DFT results

According to GGA-PBEsol, a nitrogen substitutional on oxygen (N_O) (site 10 of 10) in monoclinic Ta3VO10 in Pm (x_N = 2.5%) has a length of lattice vector a of 3.895 Å, a b-axis length of 3.782 Å, a c-axis lattice parameter of 12.70 Å, a mean dopant-site bond length (CN = 2) of 1.983 Å and a volume change per atom of 0.307 %. According to r²SCAN, a neutral iron interstitial (Fe_i) in cubic Sr2FeH6 in Fm-3m (36-atom supercell) has a largest displacement magnitude among host-lattice atoms of 0.143 Å. According to r²SCAN, a neutral selenium vacancy (V_Se) (site 2 of 5) in trigonal Cd6Se5Te in P3m1 (36-atom host supercell, chemical potentials taken from the elemental phases) has a defect formation enthalpy ΔHf of 3.1 eV. Experimentally, AlN (P63mc) has an electron affinity of 1.9 eV. At the WC level, the (110) face of cubic AlN in F-43m (9.3 Å thick) shows an electron affinity (EA) of 3.1 eV. At the MACE-MPA-0+D3(BJ) (machine-learned potential) level, orthorhombic Sb2Se2S in Pnma shows a B0 of 26 GPa. According to PET-OMat-S (machine-learned potential), a neutral silicon-on-titanium antisite (Si_Ti) in monoclinic Ti2SiGe in P2/m ((001) biaxial strain ε = +1.5% (indexed on the ordered crystal's axes), 24 atoms per cell, elemental reference states) has a defect formation enthalpy ΔHf of 1.7 eV. At the PET-OMAD-S (machine-learned potential) level, the (010) face of orthorhombic LiGaS2 in Pna21 (11.8 Å thick) shows a surface formation energy of 0.5 J/m². At the r2SCAN+rVV10 level, Be3ZnSTe2Se in Cm shows a conduction-band effective mass of 0.32 m₀. At the GGA-PBEsol level, monoclinic HfSn2N4 in P21/m shows an average nearest-neighbor distance around Hf (CN = 4) of 2.063 Å. At the DFT-LDA level, a two-dimensional crystal of monoclinic WMoS2Te2 in Cm (2-layer slab) shows a conduction-band effective mass of 0.47 m₀. According to HSE06+D3(BJ), the (11-20) face of rhombohedral In2GaAl2P5 in R3m (8.0 Å thick) has an electron affinity (EA) of 3.8 eV. In the lab, HfSe2 (P-3m1) shows a band gap of 1.13 eV. At the PBE0@PBE level, 1T-HfSe2 in P-3m1 shows a calculated energy gap of 1.6 eV. According to PBE+D3(BJ), the (010) surface of GaAlSb2 in Pmc21 (22.7 Å film) has a calculated minimum direct energy gap of 0.649 eV. At the r²SCAN level, a neutral Si vacancy (next to 3 Mo, 5 Si, 1 Ta and 1 W) in TaWMoSi6 in Fmm2 (27-atom cell) (remark: doubtful: the average over energy may be far from the value at the Fermi level itself, and can even change the other way) shows a mean density of states in a window of roughly ±0.4 eV centred on EF of 0.323 states/eV per atom. At the PBE+D3(BJ) level, the (111) face of antifluorite Rb2Se (13.8 Å thick) shows an electron affinity (EA) of 1.2 eV. In the lab, Si3N4 (amorphous) shows an electron affinity of 2.1 eV. At the revPBE+D3(BJ) level, the (0001) face of beta-Si3N4 (4.4 Å thick) shows an electron affinity (EA) of 4.4 eV. According to PBEsol+D3(BJ), a neutral nitrogen interstitial (N_i) in rhombohedral Al2NP in R3m ((0001) biaxial strain ε = +0.75% (indexed on the ordered crystal's axes), 28 atoms per cell, elemental reference states) (remark: doubtful: it includes the strain energy of another functional's geometry) has a defect formation enthalpy ΔHf of -0.3 eV. At the GGA-PBEsol level, a tantalum substitutional on vanadium (Ta_V) in cubic KNaVF6 in F-43m (substituted fraction x = 1/4) shows a length of lattice vector a of 8.303 Å, a mean dopant-site bond length (CN = 6) of 1.905 Å and a volume change per atom of 3.378 %. At the DFT-LDA level, the (10-10) face of rhombohedral TiVC2 in R-3m (3.5 Å thick) shows a mean density of states in a window of roughly ±0.2 eV centred on EF of 0.423 states/eV per atom. According to GGA-PBE, a neutral B interstitial in NiH in Fm-3m (32-atom cell, H-rich) (remark: doubtful: it includes the strain energy of another functional's geometry) has a defect formation enthalpy ΔHf of 1.5 eV. At the DFT-LDA level, monoclinic Ge4SSeTe2 in P21/m shows a conduction-band effective mass of 0.17 m₀. At the GGA-PBEsol level, rhombohedral InAlO3 in R3c shows an average ε∞ of 4.213, a long-wavelength refractive index n∞ averaged over polarisation directions of 2.053 and a birefringence (ne − no) of -0.064. At the GGA-PBE level, monoclinic Sn4S5Te2Se in Cm shows a formation energy per atom of -0.3 eV atom⁻¹. At the GGA-PBE level, cubic HfZr3N4 in Pm-3m shows a formation energy per atom of -1.7 eV atom⁻¹.